Simulation summary

compound & space group & case & method & remark & result \\
\hline
Ir & Fm-3m & Mn on Ir's site at the intrinsic stacking fault on (111) & r2SCAN & not checked against measurements & E$_{seg}$ at the site nearest the fault plane, negative for binding -0.261 eV \\
gas-phase reaction GaH2(nPr) → GaH3 + propene & - & - & transition-state theory on ωB97M-V//PBE0-D3(BJ) & not checked against measurements & log10 of the high-pressure-limit rate constant in s⁻¹ at 200 °C -1.5; log10 of the high-pressure-limit rate constant in s⁻¹ at 300 °C 1.0; log10 of the high-pressure-limit rate constant in s⁻¹ at 400 °C 2.7 \\
gaseous YH(NH2) & - & name: amidohydridoyttrium & ωB97M-V//ωB97X-D3(BJ) & not checked against measurements & adiabatic electron affinity 0.76 eV \\
LiIrAl$_{2}$ & Fm$\bar{3}$m, no. 225 & at the r2SCAN equilibrium geometry & HSE06 & - & ρ₀λ figure of merit in the constant-mean-free-path approximation 8.44 ×10⁻¹⁶ Ω m² \\
clean (100) surface of TiN & - & bis(ethylcyclopentadienyl)ruthenium adsorbed on a full inhibitor layer of ethanol (bound by EtOH → C2H5O* + ½ H2; 6.7 per nm²), less one molecule per cell,, lateral cell area 1.78 nm², under 10 Pa of gas & transition-state theory on optB88-vdW//r2SCAN+rVV10 & not checked against measurements; its electronic state is in doubt; with estimated vibrations & log₁₀ of the equilibrium fractional surface coverage of the undissociated molecule at 250 °C, reactions excluded -6.4 \\
lone Mo adatom on the Bi-alloyed Ru(0001) surface, with Bi in 25% of top-layer sites & - & - & PBEsol & the adatom is metastable, as it's lower once it enters or rearranges the surface; the clean slab's structure differs between functionals; the added element's arrangement is assumed & d$_{min}$(adatom–Ru) at the lowest-energy adsorption site 2.33 Å; adatom height at the lowest-energy site, relative to the outermost atom of the clean surface 0.65 Å; QTAIM (Bader) charge at the minimum-energy site 0.37 e; Hirshfeld spin moment (absolute value) of the adsorbed atom at its global-minimum adsorption site 0.00 μB \\
amorphous InGaZnO4 & - & O atom (bonded to 2 In and 1 Zn; 2.80 Å from the defect) at interstitial H (charge -1; as H on metal; nearest metals Zn at 1.6 Å, Zn at 1.8 Å, Ga at 2.6 Å, Zn at 2.7 Å and In at 3.2 Å) & r2SCAN & not checked against measurements; a learned potential made the glass; usually not the lowest form at this charge; without the cell's charged background, about 0.2 eV higher per unit of positive charge; with the core hole its sign may differ & initial-state O 1s binding energy relative to the average for oxygen in the defect-free film -0.41 eV; initial-state ΔBE(O 1s) vs. the same atom without the defect -0.16 eV \\
interstitial O atom near the interface of a SiO$_{2}$ layer on Si(110) & - & 0.3 Å into the Si from interface 1, bonded to 3 Si at charge +2, bonded to 2 Si at charge 0, Fermi level at the VBM of Si, against O2 molecules & HSE06 & one site in one model; its depth differs with its charge; not checked against measurements & defect formation energy E$_{f}$ for q = +2 -2.60 eV; defect formation energy E$_{f}$ for q = +1 -2.45 eV \\
otherwise clean Ge(001)-2×1 & - & reaction GeH2* → Ge* + H2(g) (elimination from an adsorbed fragment; the group's H leaves with one of its own H atoms) bridging neighbouring atoms of two dimers in one row (Ge and Ge), 2.56 nm² cell & RPBE//r2SCAN+rVV10 & not checked against measurements; a higher saddle may lie on the way; other bonds change too; the surface rearranged as it relaxed & forward reaction barrier, E$_{a}$,fwd 1.24 eV; reverse barrier height with respect to the products in their adsorbed state 0.31 eV \\
In-Ga-Zn oxide (amorphous, 3:1:1 metal atomic ratio) & - & O atom (bonded to 1 In, 1 Ga and 2 Zn; 2.65 Å from the defect) at interstitial H (charge -1; as a hydroxyl; nearest metals Ga at 2.4 Å, Zn at 2.7 Å, Ga at 2.8 Å, Zn at 2.8 Å and Zn at 3.0 Å) & LAK on r2SCAN geometries & such values missed their lab check; a learned potential made the glass; it may ionize in a larger cell; metals trap two of the electrons, and in HSE06 such forms are almost never as stable as charge +1; includes a lasting rearrangement of the glass & ¹⁷O quadrupolar coupling constant C_Q 2.73 MHz \\
Ga–O bond cleavage in GaF$_{2}$(H$_{2}$O)-OGa(OH)$_{2}$(H$_{2}$O) (a cluster model of Ga$_{2}$O$_{3}$) by H$_{2}$O$_{2}$ in aqueous solution with the reagent's O–O bond left intact & - & microsolvated by 3 extra waters, 1 mol/L etchant, metal binds the entering ligand first & ωB97M-V/C-PCM//B3LYP-D4 & this method missed its lab check; includes the metal's uptake of water; the metal may hold too few waters; forms with a further bridge, which can be much lower, were left out & reactant-complex free energy at 25 °C, referenced to the free reactants -24.2 kJ/mol; G$_{rel}$ of the 1st TS (forming Ga–O bond, 25 °C, zero at separated reactants) -11.9 kJ/mol; Gibbs energy with respect to the infinitely separated reactants of the intermediate with the bond intact and a new group other than water coordinated to the metal at 25 °C -22.0 kJ/mol; ΔG‡(TS2) with respect to the separated reactants for Ga–O bond scission at 25 °C 30.2 kJ/mol; Gibbs energy ΔG of the post-reactive complex relative to the reactants at infinite separation (25 °C) 20.4 kJ/mol \\
the reaction SiI4* → SiI3* + I* on Si-terminated NbSi2(10-12) & - & - & rev-vdW-DF2 & it probably has a faster way to split & Si-I bond length in the transition state (breaking bond) 2.84 Å; modulus of the imaginary harmonic frequency of the transition structure on a rigid slab 22 cm-1; total net Bader charge of the adsorbed species in the TS geometry -0.38 e; ZPE(TS) − ZPE(reactant state) -0.01 eV \\
gas-phase dissociative ionization e⁻ + Zr(OtBu)2 → Zr(OtBu)⁺ + OtBu + 2 e⁻ & - & - & r2SCAN-D4//ωB97X-D3(BJ) & not checked against measurements & thermodynamic threshold (T = 0 K) 10.56 eV \\
the gas-phase ion-pair formation e⁻ + HfMeF → HfF⁺ + CH3⁻ + e⁻ & - & - & PBE0-D3(BJ)//ωB97X-D3(BJ) & not checked against measurements; the spin-orbit correction may lower a closed shell slightly too much & thermodynamic threshold (T = 0 K) 10.08 eV \\
diamond cubic Si & Fd$\bar{3}$m, no. 227 & Au-F pair ($\mathrm{Au_{Si}}$–$\mathrm{F_{i}}$), total spin moment of 0 μB in the +2 charge state and 1 μB in the +1 charge state & HSE06 & it has rearranged away from the named sites; such values missed their lab check & Franck–Condon relaxation energy in charge state +2 after a vertical transition from charge state +1 0.11 eV; dimensionless Huang–Rhys coupling constant S for the defect relaxing in charge state +2 from its charge +1 geometry 8.6; effective phonon energy ħΩ in charge state +2, along the +2/+1 configuration coordinate 13 meV; Franck–Condon relaxation energy in charge state +1 after a vertical transition from charge state +2 0.10 eV; dimensionless Huang–Rhys coupling constant S for the defect relaxing in charge state +1 from its charge +2 geometry 8.5; effective phonon energy ħΩ in charge state +1, along the +2/+1 configuration coordinate 12 meV \\
free-standing fluorite-type CeO$_{2}$ (Fm-3m) nanosheet with (100) faces and 6 cation layers & - & adsorbate density 4 H$_{2}$O/29 Å² on each face & r2SCAN+rVV10 & this method missed its lab check & specific surface energy (mean of both faces, relative to the crystal and free H2O at 0 K) -0.81 J/m2; ΔE per adsorbed H$_{2}$O with respect to the clean film (negative when adsorption is favored) -1.256 eV \\